Calculated properties

Compound  System  Theory  Remark  Core-level O 1s binding energy (from the vacuum level of the adsorbate-free surface, calibrated to one measured line) [eV]  Core-level O 1s binding-energy shift (relative to the substrate's own line) [eV]  Initial-state part of the O 1s shift (relative to the substrate's own line) [eV]  Final-state (screening) part of the O 1s shift (relative to the substrate's own line) [eV]
SiO2 (amorphous, dried, strained and exposed Si, free OH: 1.4/nm²)  surface O atom (bonded to Si, and to Si of the adsorbate; 0.3 Å below the adsorbate-free surface's top heavy atom) beside reacted Si(OEt)4 (split into C6H15O3Si (on O) and C2H5O (on Si)), coverage 0.69 per nm²  r²SCAN ΔSCF on r²SCAN+rVV10 geometries  its lab check passed, but had no case like this; one small patch, and a learned potential made the glass; the surface is metastable, as it has a lower form; other products may be lower  537.99  -0.18  0.01  -0.19